At the r²SCAN+rVV10 level, the etch step (*O)3Zr(OH) + HF(g) → (*O)3ZrF + H2O(g) (HF replacing OH; Zr in place of the reacting Si atom) on α-cristobalite SiO2(101) surface with 4.9 single silanols/nm² (1.63 nm² surface cell) (remark: a lower adsorbed state, with the proton already passed, may exist) shows a ZPE correction to E_ads (before reaction) of 0.08 eV.